α-aluminum oxide [R$\bar{3}$c, #167], defect pair of N incorporated on the O sublattice and Hf incorporated on the Al sublattice (N$_{\mathrm{O}}$–Hf$_{\mathrm{Al}}$), charge +1, spin 1/2, about C1 symmetry, nucleus: Al with 5 O at 1.81 to 2.04 Å and 1 N at 1.93 Å, 1.93 Å from the atom with the most spin
functional: DD-PBE0 on HSE06 geometries
remark: the isotropic part lacks core polarization
isotropic ²⁷Al HFCC: -23.5 MHz
²⁷Al anisotropic hyperfine constant b (A∥ = a + 2b): 1.35 MHz

aluminum nitride, defect pair of a vacant Al site and Y incorporated on the Al sublattice (Va$_{\mathrm{Al}}$–Y$_{\mathrm{Al}}$), charge 0, spin 3/2, about Cs symmetry, nucleus: Al with 4 N at 1.82 to 1.89 Å, 3.19 Å from the atom with the most spin, mean of 2 alike
functional: r2SCAN on HSE06 geometries
remark: the isotropic part lacks core polarization
isotropic ²⁷Al HFCC: -8.89 MHz
²⁷Al anisotropic hyperfine constant b (A∥ = a + 2b): 0.29 MHz